Compound  Space group  Case  Theory  Remark  Result
oxygen-vacancy–fluorine complex near the interface of o-Hf0.5Zr0.5O2(100) grown on a-SiO2  -  a-SiO2 side of interface 1, d = 1.9 Å  HSE06 hybrid DFT  one site in one model; the defect moves or rebonds away from this site; a nearby site is lower; a lower state of another sort isn't counted; not checked against measurements  binding energy (positive if bound) relative to a free F atom (Fermi level at the VBM of orthorhombic Hf0.5Zr0.5O2) 2.58 eV
α-quartz SiO2  P3221, trigonal  Ge-Na pair (Ge_{Si}–Na_{i}), charge 0, spin 1/2, about C1 symmetry, nucleus: O with 1 Si at 1.60 Å, 1 Ge at 1.85 Å and 1 Na at 2.19 Å, 1.85 Å from the atom with the most spin  DD-PBE0 on HSE06 geometries  this charge is never the stable one  ¹⁷O A_iso -30.4 MHz; ¹⁷O anisotropic HFCC A_aniso (A∥ = A_iso + 2A_aniso) -4.69 MHz; ¹⁷O quadrupolar coupling constant C_Q -6.12 MHz; N↑ − N↓ in the atom's Voronoi cell 0.028 electrons
threefold-coordinated Si atom with one dangling bond and three Si neighbours, near the interface between HfSiO4 and Si(001)  -  0.5 Å into the Si from interface 2, the lower (001) face of Si against HfSiO4, total charge 0, reaction: Si• + H2O → Si-OH + H  r2SCAN+rVV10  one path at one site in one model; the released atom ends up bonded, not free; an end point may not be fully relaxed; more than one step, with one saddle converged; not checked against measurements  apparent activation energy relative to the separated neutral dangling bond and gas-phase H2O 0.42 eV
the reaction HCHO* → HCO* + H* on Ru(0001) precovered with 5.9 CH3 per nm²  -  1.02 nm² cell  harmonic transition-state theory on RPBE//rev-vdW-DF2  an adsorbed state may be short-lived  log10(k_rev/s⁻¹) at 300 °C, per site at unit coverages 5.1
the reaction Ir(cod)(Cp)* → Ir(Cp)* + cod* on Ir(211) precovered with 1.6 (Cp) per nm²  -  1.82 nm² cell, cod: 1,5-cyclooctadiene  RPBE//rev-vdW-DF2  the barrier may be far too high, as the path may not begin at the reactant's lowest pose; the path may rise further; any barrier to entering the layer is left out; only an estimate, as no saddle converged  E_TS relative to the gas-phase reactant 2.08 eV
rhombohedral BaTiO3  -  K substituting for Ba, best-case growth conditions for incorporation, μ_K = -2.27 eV and μ_Ba = -5.62 eV with the elemental standard states as zero  r2SCAN with HSE06 band edges  not checked against measurements  E_form at the VBM (q = +1) 1.11 eV; E_form at the VBM (q = -1) 2.12 eV; defect formation enthalpy with the Fermi energy at midgap 0.14 eV
Cl2 on 1 ML Cl-capped Si(111) (one Cl atop each top Si)  -  coverage 0.87 × 10¹⁴ cm⁻², molecular state  r2SCAN+rVV10  not checked against measurements  adsorption energy, defined as E(adsorbate/surface) − E(surface) − E(free adsorbate) -0.17 eV
Zn4SeS3  P-43m  Ru on Zn's site, an ordered alloy  r2SCAN meta-GGA  -  Bader charge of the Ru atom in charge state +2 0.79 e; Bader charge of the Ru atom in charge state +1 0.73 e; Bader charge of the Ru atom in charge state -1 0.46 e
solid Zr2(C6H15NSi)2(NMe2)4 (C6H15NSi has SMILES CC(C)(C)[Si](C)(C)[N-2])  -  molecular crystal in the P21/c structure, primitive cell of 2 formula units  r2SCAN+rVV10//rev-vdW-DF2  the same calculation in rev-vdW-DF2 missed its lab check on differences between like compounds; melting and decomposition are ignored  log10(p_vap/Pa) at 125 °C -0.7; log10(p_vap/Pa) at 175 °C 1.6; log10(p_vap/Pa) at 225 °C 3.4
WC  P-6m2  Os migration by the vacancy mechanism, on W's site, paired with a vacancy of W  optB86b-vdW on r2SCAN geometries  not checked against measurements; activation energies built on it missed their lab check  migration energy along [001] 4.25 eV; upper bound on the barrier to 3D long-range migration, E_m 4.67 eV; peak energy of the highest impurity–vacancy exchange step, measured from the most strongly bound impurity–vacancy pair 2.99 eV
rutile SnO2  P42/mnm, tetragonal  Y substituting for Sn, charge 0, spin 1/2, about Cs symmetry, nucleus: Y with 6 O at 2.13 to 2.38 Å, part of the defect, 2.38 Å from the atom with the most spin  DD-PBE0 on HSE06 geometries  the isotropic part lacks core polarization  ⁸⁹Y isotropic hyperfine coupling constant 4.44 MHz; anisotropic ⁸⁹Y hyperfine parameter b (A∥ = a + 2b) 0.20 MHz
zinc blende GaAs  -  Au substituting for Ga, charge q = 0, 2S = 2  HSE06 (partly with r2SCAN force constants) + T-matrix and Boltzmann transport  the same calculation in r2SCAN missed its lab check; leaves out scattering by the defect's spin or reorientation; rough, as its electronic state depends on the k-points  k_L (300 K, defect conc. 1e17 cm⁻³) 45.7 W/(m·K); lattice thermal conductivity at 300 K for a defect concentration of 1 × 10¹⁸ cm⁻³ 42.7 W/(m·K); lattice thermal conductivity at 300 K for a defect concentration of 1 × 10¹⁹ cm⁻³ 32.8 W/(m·K); lattice thermal conductivity κ_L (300 K, 1e20 defects/cm³) 16.9 W/(m·K); κ_lat(300 K) at a defect concentration of 1×10²¹ cm⁻³ 5.25 W/(m·K)
chlorine transfer to the surface (MoOCl* → MoO* + Cl*) on Si-terminated Mo3Si(110) with an initial Si adatom density of 14.8 nm⁻²  -  1.35 nm² surface supercell  optB88-vdW//rev-vdW-DF2  the same calculation in rev-vdW-DF2 missed its lab check on clean surfaces' barriers; the surface itself rearranges; an adsorbed state may be short-lived; the layer rearranges into a higher form than its reference, and a lower one may exist; the layer has a lower arrangement that the search missed  reverse E_a relative to isolated adsorbed products 0.52 eV
a-InGaZnO (In:Ga:Zn = 2:1:3)  -  O atom (bonded to 2 In and 1 Zn; 3.75 Å from the defect) at an O vacancy holding two H (charge 0; as two H on metals; the missing O was bonded to 2 In and 2 Zn; nearest metals In at 2.2 Å, In at 2.2 Å, Zn at 2.4 Å, Zn at 3.1 Å and Zn at 3.1 Å)  r2SCAN meta-GGA  not checked against measurements; a learned potential made the glass; with the core hole its sign may differ  initial-state ΔBE(O 1s) vs. the O mean in the defect-free film -0.32 eV; initial-state ΔBE(O 1s) vs. the same atom without the defect -0.04 eV
aqueous conversion of [Bi(CH3N5)(OH)2(H2O)3]⁺ (distorted octahedral, singlet, ligand bound by 1 ring N, protonated at ring N) to [Bi(CH3N5)(OH)2(H2O)2]⁺ (square pyramidal, singlet, ligand bound by 1 ring N, protonated at ring N)  -  balanced by liquid water; ligand, in any protonation state: 5-aminotetrazolate  ωB97M-V/SMD//B3LYP-D4 with no outer waters  not checked against measurements  standard Gibbs energy change at 25 °C -12.2 kJ mol⁻¹
a-InGaZnO (In:Ga:Zn = 1:1:2)  -  O atom (bonded to 3 In; 3.20 Å from the defect) at an O vacancy (charge +2; the missing O was bonded to 2 In and 1 Ga; nearest metals In at 2.3 Å, In at 2.3 Å, Ga at 3.2 Å, Ga at 3.3 Å and Ga at 3.3 Å)  HSE06 on r2SCAN geometries  such values missed their lab check; a learned potential made the glass; includes a lasting rearrangement of the glass  electric quadrupole coupling constant C_Q of the O-17 nucleus 4.72 MHz
alpha-Al2O3  R-3c, rhombohedral  Pt interstitial, overall spin moment 0 μB when the defect charge is 0, 1 μB when it is -1, metastable arrangement when it is 0  HISS  one charge is never the lowest (negative U); one vibration describes it poorly; such values missed their lab check  HR factor, q = 0, starting at the q = -1 geometry 59; effective phonon energy at charge 0, 0/-1 configuration coordinate 23 meV; effective phonon energy at charge -1, 0/-1 configuration coordinate 26 meV; PL band width W(0 K) for hole capture by the -1 state 0.55 eV
1L-PtS2 on polar 1L-Al2Te3 (α-In2Se3 type)  -  PtS2 (2×2) rotated 30° on the four-coordinate face of the polar monolayer (√3×√3), the latter strained to match and polarized toward the interface  optB86b-vdW  not checked against measurements; rough, as the gap is nearly or fully closed; sensitive to the choice of valence shells  E_b 17.15 meV/Å^2; interlayer gap Δz between the interfacial atomic planes 3.470 Å
Rh(CH2CHCH2)(CO)2 adsorbed on the Al/Rh-terminated (110) surface of RhAl precovered with Al at 15.8 nm⁻²  -  1.01 nm² surface supercell  RPBE//rev-vdW-DF2  the same calculation in rev-vdW-DF2 missed its lab check on clean surfaces; the surface itself rearranges  energy of adsorption (negative = exothermic) -0.48 eV
a-InGaZnO (In:Ga:Zn = 4:2:3)  -  O atom (bonded to 1 In and 2 Zn; 2.76 Å from the defect) at an O vacancy with one H 2.8 Å away (charge -1; as H on metal; the missing O was bonded to 3 In; the metals nearest to the vacant site are In at 1.9 Å, In at 2.0 Å, In at 2.5 Å, In at 3.1 Å and In at 3.2 Å)  r2SCAN meta-GGA  such values missed their lab check; a learned potential made the glass; metals trap two of the electrons, and in HSE06 such forms are almost never as stable as charge +1  electric quadrupole coupling constant C_Q of the O-17 nucleus 5.72 MHz; EFG asymmetry parameter η 0.88
gaseous Ga(hfac)  -  name: (hexafluoroacetylacetonato)gallium  binary-encounter-Bethe (BEB) theory on G0W0 levels//ωB97X-D3(BJ)  not checked against measurements  E(σ_max) for electron-impact ionization 103 eV
a-Al2O3 on a-In3GaZn2O8  -  O vacancy with added S (charge 0; 0.4 Å into the amorphous Al2O3 from the interface; nearest its centre are S at 0.0 Å, Al at 2.3 Å and Al at 2.4 Å) in a stack  PBEsol on HSE06 geometries  atoms' shifts narrowly missed their lab check; one small model of the interface; includes a wider rearrangement of the stack  initial-state O 1s core-electron binding energy shift (ΔCEBE) induced by the defect on one atom lying 2.9 Å from its centre, the 3rd of 4 classes at that radius from highest to lowest value -0.21 eV; initial-state O 1s core-level shift (CLS) in binding energy due to the defect for a single atom at 2.9 Å from its centre (2nd highest in value of 4 inequivalent sites there) -0.06 eV; defect-induced initial-state O 1s binding-energy shift for one atom 2.9 Å from the defect center (highest value among 4 site types at that distance) 0.61 eV; initial-state O 1s core-level shift (CLS) in binding energy due to the defect for a single atom at 3.0 Å from its centre (lower in value of 2 inequivalent sites there) -0.11 eV; initial-state contribution to the defect-induced O 1s binding-energy shift ΔE_B, averaged over 2 atoms 3.0 Å from the defect center (algebraically higher of 2 distinct shifts at that distance) 0.17 eV; average initial-state O 1s BE shift due to the defect for 2 atoms 3.1 Å from its center -0.25 eV
clean β-Ga2O3(010) surface  -  surface Ga atom (bonded to 3 O, and to O of the adsorbate; 0.1 Å above the adsorbate-free surface's top heavy atom) beside intact adsorbed hexafluoroacetylacetone (enol), areal coverage of 0.73 per square nanometer  PBEsol ΔSCF on r2SCAN+rVV10 geometries  its lab check passed, but had no case like this; the surface is metastable, as it has a lower form; its calibration, in a metal, may not carry over; at best metastable, as a reacted form is lower; a bond of the surface opens  BE(Ga 2p3/2) relative to E_vac of the surface prior to adsorption (single-line experimental calibration) 1123.38 eV
CH3OH adsorbed on Rh(111) precovered with 1.9 (MeCp) per nm²  -  1.57 nm² cell  rev-vdW-DF2  this method missed its lab check on clean surfaces; the clean surface's cell may differ in width; it binds differently on the clean surface  ΔE_ads relative to the clean surface (positive = weaker adsorption) 0.15 eV
intermediate minimum on the potential energy surface for the gas-phase ligand exchange PtH3F3 + SiH4 → PtH4F2 + SiH3F  -  triplet, whose only reacting bonds are the old Pt-F and the new Si-F  PBE0-D3(BJ)//ωB97X-D3(BJ)  not checked against measurements; a species has a lower, rearranged form; strong spin-orbit coupling is left out  relative enthalpy at 298 K (vs. separated reactants) -173.2 kJ mol⁻¹
Sb atom dissolved interstitially in amorphous La2O3  -  defect charge +3, E_F at mid-gap, mean over cells (lowest-energy site in each)  r2SCAN+rVV10 on r2SCAN geometries  not checked against measurements; a learned potential made the glass; the glass settled further in some cells  solution energy relative to bulk Sb -0.86 eV; incorporation energy relative to an isolated Sb atom -3.65 eV
bare TiN(100) surface  -  ordered monolayer of the sulfonic acid C10H5F17O3S (R-SO3H → RSO3* + ½ H2, R = 1H,1H,2H,2H-perfluorodecyl), grafting density 3.2 molecules/nm², 2 per simulation cell  rev-vdW-DF2  not checked against measurements  ΔE_rxn per molecule (vs uncoated surface + gas, negative if favourable) -3.32 eV; areal reaction energy ΔE/A (uncoated surface and gas as reference, ΔE < 0 favorable) -10.6 eV/nm²; substrate workfunction (WF) before SAM deposition 3.18 eV
bare m-HfO2(001) surface  -  surface Hf atom (bonded to 4 O, and to N of the adsorbate; 0.8 Å below the adsorbate-free surface's top heavy atom) beside intact adsorbed HfCp(NMe2)3, areal coverage of 0.95 per square nanometer  r2SCAN ΔSCF on r2SCAN+rVV10 geometries  its lab check passed, but had no case like this; the surface is metastable, as it has a lower form; partly dissociated, with a bond stretched by over 18%; a bond of the surface opens; less sure for a transition metal in a compound  initial-state contribution to the Hf 4f7/2 core-level shift relative to the substrate peak -0.18 eV
the gas-phase protolysis Si(NH2)(OCH3)3 + NH3 → Si(NH2)2(OCH3)2 + CH3OH  -  -  ωB97M-V//ωB97X-D3(BJ)  -  enthalpy of reaction at 298 K 44.0 kJ mol⁻¹; Gibbs free energy of the products relative to the reactants at 100 °C and 1 bar 38.6 kJ mol⁻¹; Gibbs free energy of the products relative to the reactants at 200 °C and 1 bar 36.2 kJ mol⁻¹; Gibbs free energy of the products relative to the reactants at 300 °C and 1 bar 33.6 kJ mol⁻¹; Gibbs free energy of the products relative to the reactants at 400 °C and 1 bar 30.8 kJ mol⁻¹
the aqueous oxidation of the Ge-Si bond of GeH2(OH)-SiH3 (a cluster model of SiGe) by H2O2 with HF  -  3 further explicit waters, etchant at 1 mol/L, its parts already together, multistep oxidation  PBE0-D3(BJ)/SMD//B3LYP-D4  this method missed its lab check; ωB97M-V's barriers for Ge and SiGe are far above those from measured etch rates  activation free energy at 25 °C (largest rise from the reactants or any earlier minimum) 79.7 kJ mol⁻¹; base-10 logarithm of the per-bond Eyring rate in s⁻¹ at 25 °C and a pre-associated etchant concentration of 1 mol L⁻¹ -1.2
Mo2N  I41/amd, tetragonal  suspended (100)-oriented film, 0.21 nm in thickness,, 1-atom-thick layer  r2SCAN meta-GGA  magnetic here, unlike the bulk, perhaps spuriously  electronic density of states at the Fermi energy, N(E_F) 0.909 states/(eV atom)
gaseous ZrH(iPr)3  -  name: hydridotriisopropylzirconium  r2SCAN-D4//ωB97X-D3(BJ)  not checked against measurements  vertical ionization energy 7.30 eV; IP_ad (cation rearranges during geometry optimization) 6.65 eV; AEA with rearrangement upon electron attachment 0.16 eV; anion VDE (rearranged anion structure) 0.45 eV